Computed values

arsenic vacancy near the Al2O3/In0.5Ga0.5As(110) interface, In0.5Ga0.5As side of interface 1 (upper (110) face, against Al2O3), 3.1 Å deep, coordinated by 2 Ga + 2 In / HISS (remark: one site in one model; one charge is only metastable; not converged with the cell's size; the same calculation in HSE06 missed its lab check) / (+3/+1) charge transition level above the VBM of In0.5Ga0.5As -0.04 eV / (+2/+1) charge transition level above the VBM of In0.5Ga0.5As -0.19 eV
near-interface P_In in the pseudomorphic In0.5Ga0.5As/InP(001) heterostructure, 6.8 Å from the interface 1 plane, in InP, coordinated to 4 P / DFT-HSE06 (remark: one site in one model; one charge is only metastable; this method missed its lab check) / (+1/0) charge transition level above the VBM of In0.5Ga0.5As 0.59 eV / E_CBM(In0.5Ga0.5As) − ε(+1/0) -0.07 eV / (+1/0) charge transition level above the VBM of InP 1.05 eV / E_CBM(InP) − ε(+1/0) 0.27 eV / (0/-1) charge transition level above the VBM of In0.5Ga0.5As 1.27 eV / E_CBM(In0.5Ga0.5As) − ε(0/-1) -0.75 eV